Calculated properties

At the rev-vdW-DF2 level, c-CH₂CH₂CH₂CHCH/Mo(110) shows a shortest bond from adsorbate C to surface Mo of 2.18 Å, a shortest bond from adsorbate H to surface Mo of 1.99 Å, a longest C-H bond length within the adsorbate of 1.16 Å and a longest C-C bond length within the adsorbate of 1.55 Å.